Calculated properties

| crystal | space group | system | method | remark | result |
|---|---|---|---|---|---|
| zirconium(IV) carbide | Fm-3m | manganese diffusion via vacancies, on C's site, paired with a vacancy of C | PBEsol on r2SCAN geometries | - | local magnetic moment on Mn in the transition state 1.71 μB |
| bare (111)-oriented copper surface | - | C atom (bonded to 2 H, C and P) of intact adsorbed BuPO3H2, coverage 0.67 per nm² | RPBE ΔSCF on r2SCAN+rVV10 geometries | not checked against measurements | core-level C 1s binding-energy shift (relative to C bonded to 2 H, C and P in gaseous BuPO3H2, after adding the adsorbate-free surface's work function) -1.03 eV |
| gas-phase oxidative addition of HCl to Cu(acac) to give CuH(acac)Cl | - | acac: acetylacetonate | ωB97X-D3(BJ) | a species has a lower, rearranged form; a species is a high-lying triplet, not what would really form | 298 K reaction entropy at 1 bar -116.4 J/(mol K); vibrational zero-point term in ΔrH -6.2 kJ mol⁻¹ |
| α-aluminum(III) oxide | R-3c | platinum interstitial (Pt_{i}), charge -1, spin 1/2, about C1 symmetry, nucleus: O with 3 Al at 1.81 to 1.99 Å and 1 Pt at 2.15 Å, 2.15 Å from the atom with the most spin | PBEsol on HSE06 geometries | this charge is never the stable one | ¹⁷O A_iso -101 MHz; ¹⁷O anisotropic HFCC A_aniso (A∥ = A_iso + 2A_aniso) -23.7 MHz; oxygen-17 quadrupole coupling constant (QCC) 2.69 MHz; site spin magnetisation (Voronoi-cell integration) 0.142 electrons |
| Mg-for-Ga substitution near the interface of pseudomorphic Al0.25Ga0.75N on GaN(0001) | - | 3.7 Å into the GaN from interface 1, the Ga face, (0001), of GaN against Al0.25Ga0.75N | HISS | one site in one model; the same calculation in HSE06 missed its lab check | Fermi level position above the GaN VBM where the stable charge state changes between 0 and -1 0.39 eV |
| Br-for-OH exchanged (1.7 nm⁻²) reconstructed amorphous InGaZnO4 with OH | - | recoil ejection of Br from the surface, kick along the outward normal to the Br atom, which has 1 Br-Ga bond to the surface and lies 0.85 Å below the highest atom, 1.16 nm² cell at 0 K, one trajectory after a recoil of 5.108 eV | r2SCAN molecular dynamics | a learned potential made the glass | ΔE_pot(t = 14.8 fs) 0.58 eV; ΔE_pot(t = 31.3 fs) 1.48 eV; ΔE_pot(t = 49.3 fs) 2.23 eV; ΔE_pot(t = 71.8 fs) 2.92 eV; ΔE_pot(t = 98.8 fs) 3.57 eV; ΔE_pot(t = 131.8 fs) 3.85 eV |
| Si(111)-H (one H per top Si atom) with Br substituted for H at 7.8 nm⁻² | - | one impact of a neutral 25 eV Ar atom, incident along the normal, aimed at a point 0.1 Å from the highest Si atom, on a line that passes 0.10 Å from Br 2.2 Å above the top and 0.10 Å from Si at the top, slab at 0 K | r2SCAN molecular dynamics | not checked against measurements; one trajectory, not a mean | number of the slab's bonds left broken between the atoms that remain, after relaxing 4; new-bond count of the slab between retained atoms, after relaxing 9 |
| an As dangling bond (backed by one As, one Ga and one In) near the interface of Al2O3 on As-terminated In0.5Ga0.5As(001) | - | 1.4 Å into the In0.5Ga0.5As from interface 2, the lower As-terminated (001) face of In0.5Ga0.5As against Al2O3, total charge 0, reaction: As-H → H in one of that atom's back bonds | RPBE | one path at one site in one model; the bonds that change differ from those named; the reactants have a lower arrangement; not checked against measurements | energy of the initial state relative to the neutral passivated site alone 0.27 eV |